Computed values

[GGA-PBEsol] fergusonite LuNbO4 (C2/c), Ge substituting for Nb, 1 in 4: calculated widest gap near the Fermi level = 3.611 eV, calculated gap between filled and empty levels = 0.000 eV
[HSE06] aluminum oxide Al₂O₃ (P6₃/mmc), (10-10)-oriented surface, 7.8 Å film: calculated band gap = 4.46 eV [experiment: bulk Al2O3 (sapphire, R-3c): band gap 9.0 eV (300 K)]
[PET-OMat-S (machine-learned potential)] strontium calcium gold silicide SrCaAuSi₃ (Fmmm), neutral Ca vacancy defect, 24-atom cell, from the pure elements: defect formation energy = 2.59 eV
[SevenNet-l3i5 (machine-learned potential)] intermetallic Ta₃Ni (Pm-3n), neutral N in an interstitial position, 32-atom cell, Ni-rich: defect formation energy = -0.19 eV
[r²SCAN+D3(BJ)-ATM] niobium tungsten molybdenum selenide NbWMoSe₆ (Cm), nanosheet, 1 layer: energy of formation = -0.71 eV per atom
[GGA-PBEsol] scandium sulfide Sc₂S (P6₃mc): density of states within about 0.4 eV of the Fermi level = 0.936 states/eV per atom
[HSE06] (100) Ca₄NSb₂ surface (I4/mmm), 11.8 Å film: density of states within about 0.2 eV of the Fermi level = 0.430 states/eV per atom
[GGA-PBEsol] intermetallic LaAu₁₀Ag₂ (P-1), neutral H in an interstitial position, 26-atom cell, from the pure elements: defect formation energy = 0.48 eV